Computed values

amorphous SiO2 with 4.1 Si-CH3 per nm², surface C atom (bonded to 3 H, and to O of the adsorbate; 1.2 Å below the adsorbate-free surface's top heavy atom) beside reacted atomic O (turned into CH3O (with CH3 from the slab, on Si)), coverage 0.69 per nm² / HSE06 ΔSCF on r2SCAN+rVV10 geometries (remark: its lab check passed, but had no case like this; one small patch, and a learned potential made the glass; other products may be lower) / core-level C 1s binding energy (from the vacuum level of the adsorbate-free surface, calibrated to one measured line) 291.46 eV
Rh(111) (clean surface), C atom (bonded to H, C and N, and to Rh of the surface; one of 2 alike) of intact adsorbed pyrrole, at a coverage of 1.01/nm² / PBEsol ΔSCF on r2SCAN+rVV10 geometries (remark: its lab check passed, but had no case like this) / core-level C 1s binding energy (from the Fermi level, calibrated to one measured line) 285.38 eV
gaseous (2,4-dimethylpentadienyl)(ethylcyclopentadienyl)ruthenium (Ru(EtCp)(dmpd)), C atom (bonded to 2 H, C and Ru; one of 2 alike), in the isolated-molecule limit / PBEsol ΔSCF on r2SCAN+rVV10 geometries (remark: its lab check passed, but lacked some of these elements) / core-level C 1s binding energy (from the vacuum level, calibrated to one measured line) 289.18 eV / core-level C 1s binding-energy shift (relative to C bonded to 4 H in gaseous CH4) -1.66 eV
bare NiSi(010), in the setting Pnma, whose b is the shortest axis, C atom (in C4F5; bonded to 2 F and C) of reacted hexafluorobutadiene (split into C4F5 (on Ni and Si) and F (on Si)), coverage 0.89 per nm² / RPBE ΔSCF on r2SCAN+rVV10 geometries (remark: its lab check passed, but had no case like this; the thin slab distorts; the surface is metastable, as it has a lower form; other products may be lower) / core-level C 1s binding energy (from the Fermi level, calibrated to one measured line) 287.22 eV
HfO2(-111) (monoclinic, hydroxylated, 2.3 terminal OH nm⁻² + 2.3 bridging OH nm⁻²), C atom (in C3H7Cl2Si; bonded to 2 H and 2 C) of the adsorbed product of the step O-H* + Si(nPr)Cl3 → O-Si(nPr)Cl2* + HCl, at a coverage of 0.76/nm² / PBEsol ΔSCF on r2SCAN+rVV10 geometries (remark: its lab check passed, but had no case like this; the product may have lower forms) / core-level C 1s binding energy (from the vacuum level of the adsorbate-free surface, calibrated to one measured line) 289.36 eV
Si(100)-(2×1):Cl with Cl–Si–Si–Cl dimers, C atom (in C4H8O; bonded to 2 H and 2 C; one of 2 alike) of reacted butanal (inserted into a surface Si-Si bond), at a coverage of 0.85/nm² / PBEsol ΔSCF on r2SCAN+rVV10 geometries (remark: other products may be lower) / core-level C 1s binding energy (from the vacuum level of the adsorbate-free surface, calibrated to one measured line) 289.75 eV
bare (100) face of TiN, C atom (bonded to 2 O and C, and to N of the surface) of intact adsorbed tBuCOOH, at a coverage of 0.86/nm² / PBEsol ΔSCF on r2SCAN+rVV10 geometries (remark: its lab check passed, but had no case like this; at best metastable, as a reacted form is lower; the hole is probably overscreened in this small cell) / core-level C 1s binding energy (from the Fermi level, calibrated to one measured line) 288.44 eV
bare (0001) surface of α-Al2O3, C atom (in C2F3O2; bonded to 3 F and C) of reacted CF3COOH (split into C2F3O2 (on Al) and H (on O)), at a coverage of 0.73/nm² / HSE06 ΔSCF on r2SCAN+rVV10 geometries (remark: its lab check passed, but had no case like this; other products may be lower; less sure, as electrons probably drifted into a level that the hole pulls down) / core-level C 1s binding energy (from the vacuum level of the adsorbate-free surface, calibrated to one measured line) 298.37 eV